Crystal, Space group, System, Method, on-site force constant of Mg along the softest direction [eV/Å²], Middle eigenvalue of the on-site force-constant matrix of Mg [eV/Å²], Mg self-force constant along the stiffest principal axis [eV/Å²]
alpha-gallium sesquioxide, #167, "magnesium interstitial defect, in the q = +2 charge state", PBEsol, 13.1, 13.1, 26.5